{"formula": "LiMnO₂", "sg": "Pmmn", "xc": "DFT (r2SCAN)", "ρ_calc [g/cm^3]": 4.27, "crystal binding energy relative to isolated atoms [eV/atom]": 4.82, "lab value": "density = 4.2 g/cm³ (orthorhombic)"}
{"formula": "Fe2OF4", "sg": "I-42m", "xc": "r2SCAN+U", "ρ_calc [g/cm^3]": 2.71, "energy above the lowest-energy combination of other phases [meV per atom]": 119}